Crystal; Theory; Remark; Result
Fm-3m TiC(100) on R-3m SrCN2(01-12); r2SCAN+rVV10; this method failed a lab check: work of separation; work of separation (WoS) 0.666 J/m^2
I-42m Cu2WS4(001) on R3m MoS2(0001); r2SCAN+rVV10 with HSE06 band edges; -; "valence band discontinuity ΔEv (positive if higher in the film) -0.650 eV; conduction band discontinuity ΔEc (positive if higher in the film) 0.241 eV"
monoclinic MgMoO₄ (110) covered by face-centered cubic Pd (111); r2SCAN+rVV10; -; "d_min (film–substrate) 2.21 Å; dipole-induced potential shift at the interface 0.915 eV"
R-3m PdCoO2(01-12) on F-43m GaN(110); r2SCAN+rVV10; -; "d_min (film–substrate) 1.90 Å; dipole-induced potential shift at the interface 0.234 eV"
I4/mcm Mo2B(101) on R-3m PtCoO2(01-12), fit 2; r2SCAN+rVV10; -; "work of separation (WoS) 3.16 J/m^2; d_min (film–substrate) 1.96 Å; work function difference (film minus the substrate) -0.937 eV"
junction between GaAs and AlAs₁₋ₓPₓ (x = 0.5), (001) orientation, at the in-plane lattice constant of GaAs; HSE06 + SOC; -; "conduction band discontinuity ΔEc (positive if higher in the second layer) -0.135 eV; valence band discontinuity ΔEv (positive if higher in the first layer) 0.754 eV; calculated energy gap of the first layer 1.30 eV; calculated energy gap of the second layer 1.92 eV"
tetragonal CuGaSe₂ (101) covered by cubic CsF (110); r2SCAN+rVV10; -; "work of separation (WoS) 0.498 J/m^2; d_min (film–substrate) 1.82 Å; dipole-induced potential shift at the interface -1.70 eV"
CuZn(110) on Na2O(111) (antifluorite structure); r2SCAN+rVV10 with HSE06 band edges; -; n-type barrier height 2.55 eV